Calculated properties

Within r2SCAN+rVV10, one Ar atom in a-TiSi2O6 (at rest in the lowest-energy site of one cell, centered 2.72 Å from the nearest atom of the pristine glass, shortest contact Ar–O 2.95 Å) (remark: a learned potential made the glass; bonds of the glass change; counted from a lower form of the glass) is found to have a Bader topological charge of Ar of 0.00 e, a maximum atomic displacement of the glass of 0.76 Å and a glass strain energy of 0.06 eV.
Within r2SCAN+rVV10, Na_{Ga} in AlGaSb2 in P-4m2, tetragonal (ordered alloy) (remark: this charge state isn't settled) is found to have a dNN(Na–Sb) at q = 0 of 2.86 Å and a sodium displacement from the lattice site in the 0 charge state of 0.49 Å.
the Si-Si bond oxidation of SiH(OSiH3)2-SiH3 (cluster model of silicon's native oxide) by H2O2 with NH3 in aqueous solution (+3 explicit H2O, [preassociated etchant] = 1 M, stepwise oxidation) was studied in PBE0-D3(BJ)/SMD//B3LYP-D4 (remark: this method missed its lab check; rough, as its top isn't a saddle), where its Gibbs energy of activation at 25 °C taken as the largest increase from the reactants or any preceding minimum equals 56.7 kJ mol⁻¹ and its log10 of the Eyring rate constant per bond (s⁻¹) at 25 °C and 1 M preassociated etchant equals 2.9.
Within PBEsol on HSE06 geometries, the Ti_{Hf}–Sr_{Hf} complex in HfO4Zr in Pc, monoclinic (polar orthorhombic phase, Hf and Zr in alternate (001) planes, charge -1, spin 1/2, about C1 symmetry, nucleus: Zr with 7 O at 2.02 to 2.40 Å, 2.1 Å from the atom with the most spin) (remark: this charge is never the stable one; the isotropic part lacks core polarization) is found to have a ⁹¹Zr dipolar hyperfine term T (A∥ = a_iso + 2T) of 0.54 MHz.
HI adsorbed on a (0001) ruthenium surface already carrying 2.5 acetylacetonate groups per square nanometer (1.59 nm² cell, acac: acetylacetonate) was studied in rev-vdW-DF2 (remark: an adsorbed state may be short-lived; only a state on top of the layer, and a chemisorbed one may have been missed), where its net atoms-in-molecules (AIM) charge of the adsorbate equals -0.02 e, its work function change upon adsorption, ΔΦ equals 0.38 eV and its highest adsorbate normal-mode frequency (harmonic approximation) equals 1664 cm-1.
Within CCSD(T)//ωB97X-D3(BJ), the gas-phase dissociative ionization e⁻ + YCl2(OtBu) → YCl2⁺ + OtBu + 2 e⁻ (remark: not checked against measurements) is found to have a thermodynamic energy threshold E_thr at 0 K of 11.95 eV.
Within HSE06, interstitial H near the interface of SiO2 on Si(001) (model 2) (7.0 Å into the Si from interface 2, bonded to 2 Si at charge +1, bonded to 1 Si at charge -1) (remark: one site in one model; its depth differs with its charge; this method missed its lab check) is found to have a Fermi energy relative to the Si VBM at which charge states +1 and -1 are equally stable of 0.77 eV, a CTL (+1/-1) depth below the Si CBM of 0.36 eV, a defect level (+1/-1) above EV of a-SiO2 of 4.51 eV and a thermodynamic transition level (+1/-1), energy below the conduction band minimum of amorphous SiO2 of 2.96 eV.
Within HSE06-D3(BJ)//r2SCAN+rVV10 with a ωB97M-V cluster correction, the reaction O-Si(OEt)3* + OH → O-Si(OEt)2(OCHMe)* + H2O (hydrogen abstraction by a radical; following O-H* + Si(OEt)4 → O-Si(OEt)3* + EtOH; the grafted Si is bonded to one O of the surface) on OH-terminated α-cristobalite SiO2(101) with 4.9 OH nm⁻² as single silanols (1.63 nm² surface cell) (remark: not checked against measurements) is found to have a ΔE from infinitely separated reactants to infinitely separated products of -0.85 eV, a reaction energy ΔEr before product desorption, referenced to the separated reactants of -1.49 eV and an energy change on desorption of the product molecule (adsorbed → gas) of 0.64 eV.
One impact of a neutral 15 eV Ar atom on initially bare Si(100), with buckled dimers (p(2×2)), after adding 10.2 Cl per nm² (incident along the normal, aimed at a point 0.1 Å from the highest atom, which is Cl, on a line that passes 0.10 Å from Cl 1.0 Å above the top and 1.68 Å from Si at the top, slab at 0 K, depths below the host's highest atom, negative above it) was studied in r2SCAN molecular dynamics (remark: one trajectory, not a mean), where its potential energy change at 611.2 fs equals 6.63 eV.
An ordered monolayer of the thiol C11H24S (R-SH → RS* + ½ H2, R = undecyl) on clean Rh(111) (surface density 4.6 molecules per nm², 2 in each cell) was studied in rev-vdW-DF2 (remark: this kind of calculation missed its lab check), where its coating thickness t (highest atom of the surface before coating to highest atom of the monolayer, H ignored) equals 13.1 Å.
Hf diffusion via vacancies in Al3Ru2 in I4/mmm, tetragonal (substitutional on the Al site, paired with V_Al) was studied in optB86b-vdW on r2SCAN geometries (remark: not checked against measurements; a lower, disordered structure isn't counted; an upper bound; activation energies built on it missed their lab check), where its activation energy for migration within the (001) plane equals 1.34 eV, its upper bound on the migration barrier for three-dimensional diffusion equals 3.68 eV and its highest saddle-point energy for solute jumps, relative to the most stable solute–vacancy pair equals 1.00 eV.
Within r2SCAN, vanadium (V, which isn't a vacancy) on Si's site next to a vacancy of C in 4H-SiC in P63mc (on the hexagonal site of C and the quasi-cubic site of Si, net spin 0 μB at charge -1 and 1 μB at charge -2, in a metastable form at charge -1) (remark: may be a broken-symmetry spin state; such energies were too low in their lab check) is found to have a vertical optical emission energy, conduction band to defect, charge -1 before capture of 0.32 eV, a Franck-Condon photoionization energy for electron release from charge -2 of 1.03 eV, a classical (Franck-Condon) emission energy for radiative hole capture at charge -2 of 1.57 eV and a vertical hole photoionization energy of the defect in charge state -1 of 2.29 eV.
Within rev-vdW-DF2, the H_Co defect at a site 1.9 Å under the (0001) surface of ferromagnetically ordered Co (H sitting off-center within the vacancy, E_f of the vacancy included) (remark: this method missed its lab check on pure metals) is found to have an E_f(H_Co) with μ_H = ½ E(H2, g) and μ_Co from ferromagnetic bulk Co of 1.82 eV and an energy of segregation from the corresponding site 4.0 Å deep to this site (negative if favorable) of -0.02 eV.
Within r2SCAN, an O atom (bonded to 4 In; 2.91 Å from the defect) at an O vacancy holding one H (charge +1; as H on metal; the missing O was bonded to 3 In and 1 Ga; nearest metals In at 2.0 Å, In at 2.4 Å, Ga at 2.5 Å, In at 2.6 Å and In at 2.8 Å) in amorphous indium gallium oxide with an atomic In:Ga ratio of 3:1 (remark: not checked against measurements; a learned potential made the glass; includes a lasting rearrangement of the glass; without the cell's charged background, about 0.2 eV higher per unit of positive charge; with the core hole its sign may differ) is found to have an initial-state oxygen 1s core-electron binding energy minus its mean value in the film without defects of 0.09 eV and an O 1s binding energy shift in the initial-state approximation, relative to the same atom without the defect of 0.03 eV.
Within r2SCAN, Mn occupying Al sites at the coincidence-lattice interface of RuAl(110) against Ta-terminated TaN(0001) (WC structure) (on the most strongly compressed Al site, 1.51 nm²/solute, 6:10 matched surface cells, rotated 24.7°, TaN strained by 1.6%/-0.5%) (remark: not checked against measurements; an idealized interface, with no sites tried inside the TaN) is found to have an E_seg relative to a substitutional site in bulk RuAl (negative if bound) of 0.04 eV.
An O atom (bonded to 2 Ga and 1 Zn; 3.34 Å from the defect) at interstitial H (charge -1; as a hydroxyl; nearest metals Zn at 2.2 Å, Zn at 2.5 Å, Ga at 2.7 Å, Ga at 2.8 Å and Ga at 3.0 Å) in amorphous gallium zinc oxide with an atomic Ga:Zn ratio of 1:1 was studied in r2SCAN (remark: such values missed their lab check; a learned potential made the glass; metals trap two of the electrons; the sign means little, as η is near 1), where its ¹⁷O C_Q equals -3.95 MHz and its asymmetry parameter of the nuclear quadrupole interaction equals 0.93.
A Zn atom (bonded to 4 O; 3.92 Å from the defect) at an O vacancy holding one H (charge -1; as H on metal; the missing O was bonded to 4 Zn; nearest metals Zn at 1.7 Å, Zn at 2.0 Å, Zn at 2.3 Å, Zn at 2.7 Å and Zn at 3.3 Å) in amorphous gallium zinc oxide with an atomic Ga:Zn ratio of 1:2 was studied in LAK on r2SCAN geometries (remark: such values missed their lab check; a learned potential made the glass; it may ionize in a larger cell; metals trap two of the electrons, and in HSE06 such forms are almost never as stable as charge +1; includes a lasting rearrangement of the glass), where its electric quadrupole interaction constant C_Q(⁶⁷Zn) equals -16.8 MHz.
Within RPBE, one Ru adatom at the A step of Mg(0001), the step with a square microfacet (remark: the same calculation in r2SCAN+rVV10 missed its lab check on metal adatoms; the adatom is metastable, as it's lower once it enters or rearranges the surface) is found to have an adsorption energy of the adatom attached to the step from the lower terrace, free-atom reference (negative = bound) of -4.295 eV.
Within DD-PBE0 on HSE06 geometries, the Sc_{Mg}–Sc_{Mg} complex in rock-salt MgO (charge +1, spin 1/2, about D2h symmetry, nucleus: O with 6 Mg at 2.06 to 2.11 Å, 4.73 Å from the atom with the most spin, mean of 4 alike) is found to have an isotropic part of the ¹⁷O hyperfine tensor of -0.46 MHz, an axial component of the ¹⁷O hyperfine tensor, (A∥ − A_iso)/2 of -0.09 MHz, a ¹⁷O quadrupolar coupling constant CQ of 0.09 MHz and a N↑ − N↓ in the atom's Voronoi cell of 0.000 electrons.
the P21/c monoclinic phase of HfO2 with Al dopants on 6.25% of cation sites and W co-dopants on 3.12% (zero external stress, random alloy modelled by one Hf29Al2WO64 SQS) was studied in PBEsol (remark: not checked against measurements), where its shortest axis of the pseudocubic unit cell equals 5.073 Å, its intermediate pseudocubic lattice constant equals 5.130 Å and its largest of the three pseudocubic cell lengths equals 5.278 Å.
the reaction AlI3* → AlI2* + I* on Al-terminated θ-CuAl2(001) precovered with 2.2 acac per nm² (1.83 nm² cell, acac: acetylacetonate) was studied in harmonic transition-state theory on RPBE//rev-vdW-DF2 (remark: the layer rearranges into a higher form than its reference, and a lower one may exist; the layer has a lower arrangement that the search missed; the surface itself rearranges; may be too fast, as any rise to the separated fragments isn't counted; the reactant is unbound in this method, so this means little), where its log10 of the forward rate constant in s⁻¹ at 200 °C equals 13.0, its log10 of the forward rate constant in s⁻¹ at 300 °C equals 13.1 and its log10 of the forward rate constant in s⁻¹ at 400 °C equals 13.1.
H3O⁺-mediated hydrolysis of the Ge-H bond of the GeH(SiH3)2-H cluster (model for SiGe) in water (3 extra explicit H2O, [etchant] = 1 M, direct route, no adduct) was studied in PBE0-D3(BJ)/SMD//B3LYP-D4 (remark: this method missed its lab check), where its reactant-complex free energy at 25 °C, referenced to the free reactants equals 32.4 kJ mol⁻¹, its ΔG‡ vs. separated reactants (Ge–O formation, Ge–H cleavage, 2 H transfers, 25 °C) equals 145.6 kJ mol⁻¹ and its G(product complex) − G(separated reactants) at 25 °C equals 39.7 kJ mol⁻¹.
Within HSE06 ΔSCF on r2SCAN geometries, an O atom (neighbours Ga at 1.82 Å (which has 4 O), In at 2.04 Å (5 O), In at 2.19 Å (6 O)) in amorphous indium gallium oxide with an atomic In:Ga ratio of 2:1 (undefected host, quenched structure no. 4) (remark: not checked against measurements; a learned potential made the glass) is found to have an O 1s core-level shift (CLS) from the mean O binding energy in the pristine film of -0.39 eV.
Within PBEsol ΔSCF on r2SCAN+rVV10 geometries, a W atom (in Cl4W; bonded to 4 Cl, and to 3 Cu of the surface) of the adsorbed product of the step WCl5 → WCl4* + Cl* on clean Cu(100) (coverage 0.99 × 10¹⁴ cm⁻²) (remark: its lab check passed, but had no case like this; may be in another magnetic state; its calibration, in a metal, may not carry over; the product may have lower forms; less sure for a transition metal in a compound) is found to have a W 4f7/2 binding energy (referenced to the Fermi level, calibrated to one measured line) of 31.67 eV.
Within RPBE on r2SCAN+rVV10 geometries, a ferroelectric Pca2_1 HfO2(001) film sandwiched between Mo(110) electrodes under short-circuit conditions (8 cation planes thick, bcc Mo strained to fit the film, abrupt single-domain model, polarization counted from cubic fluorite, with 1/2 H added for each outermost cation at its top interface, at the top electrode) (remark: the same calculation in r2SCAN+rVV10 missed its lab check; includes any change in the interface's bonding) is found to have a change in the interfacial barrier EC − EF on ferroelectric switching (P away from minus toward the electrode) of -0.43 eV.
a shorted capacitor of polar (Pca21) HfO2 (111) between Ru(0001) electrodes (6 cation planes thick, hcp Ru strained to fit the film, abrupt single-domain model, polarization counted from cubic fluorite, with 1 O added for each outermost cation at its top interface, polarized toward the top interface) was studied in PBEsol on r2SCAN+rVV10 geometries (remark: the same calculation in HSE06 missed its lab check), where its electron Schottky barrier height with polarization pointing away from the interface equals 1.88 eV, its n-type SBH (polarization into the interface) equals 2.65 eV, its hole barrier height for polarization directed away from the interface equals 2.50 eV and its depth of the valence-band maximum below the electrode Fermi level (P toward the interface) equals 1.74 eV.
a Ge dangling bond back-bonded to three Ge atoms near the HfO2/Ge(001) interface (0.7 Å into the Ge from interface 2, the lower (001) face of Ge against HfO2, total charge 0, reaction: Ge-H + H′2 → Ge-H′ + HH′) was studied in r2SCAN+rVV10 (remark: one path at one site in one model; an end point may not be fully relaxed; the path dips below its start; not checked against measurements), where its reaction energy, ΔE equals 0.00 eV.
A kink in the [1-10]-directed step bounding the (110) terrace of Ir in Fm-3m, cubic (unreconstructed, from vicinal (15 17 -3), kink spacing 8.1 Å, terrace width 10.2 Å, averaged over Ir atoms with coordination number 9 (cutoff 3.25 Å)) was studied in PBEsol, where its z − z_bulk (z along the outward normal of the vicinal surface) equals -0.06 Å, its mean bond-length relaxation (d − d_bulk)/d_bulk equals -1.6 % and its centroid of the occupied d-projected DOS with respect to EF equals -3.35 eV.
a bilayer of PtSSe (Se-Pt-S from the bottom) on PtS2 in AbC AcB stacking (sites lettered from the bottom, anions in capitals, strained to a common lattice) was studied in LDA (remark: not checked against measurements), where its distance from the top atomic plane of the lower layer to the bottom atomic plane of the upper layer equals 2.661 Å, its ΔV (top vacuum − bottom vacuum) equals -336.7 mV, its interlayer shear mode (SM) frequency for rigid layers equals 23.5 cm-1 and its interlayer breathing mode frequency in the rigid-layer approximation equals 32.9 cm-1.
Within harmonic transition-state theory on RPBE//rev-vdW-DF2, the elementary step TiBr4(ads) + H(ads) → TiBr3(ads) + HBr(ads) on C54-TiSi2(131) (Si/Ti termination, axes a < b < c) (remark: the path's real top is probably higher; probably too high; only an estimate, as no saddle converged) is found to have a log10 of the backward rate constant in site⁻¹ s⁻¹ at 300 °C and unit coverages of 8.2.
The V_Si–Br complex in Si2V in P6222, hexagonal (Br neighbouring 5 V and 9 Si, vacancy creation included, Br from HBr precursor giving off H2, Si removed to its elemental phase) was studied in PBEsol on rescaled r2SCAN geometries (remark: not checked against measurements), where its solution energy without ZPE correction equals 3.66 eV and its ZPE-corrected solution energy (ZPE from r2SCAN) equals 3.67 eV.
Within r2SCAN, an O atom (bonded to 1 In and 2 Ga; to 2 In and 2 Ga without the defect; 3.16 Å from the defect) at an O vacancy with one H 2.3 Å away (charge -1; as H on metal; the missing O was bonded to 3 In and 1 Ga; the metals nearest to the vacant site are Ga at 1.8 Å, In at 2.1 Å, In at 2.3 Å, In at 2.7 Å and Zn at 3.0 Å) in amorphous In-Ga-Zn oxide (In:Ga:Zn = 3:1:2) (remark: such values missed their lab check; a learned potential made the glass; the structure isn't a minimum in HSE06; it may ionize in a larger cell; metals trap two of the electrons, and in HSE06 such forms are almost never as stable as charge +1) is found to have a ¹⁷O C_Q of 3.69 MHz and an asymmetry parameter of the nuclear quadrupole interaction of 0.44.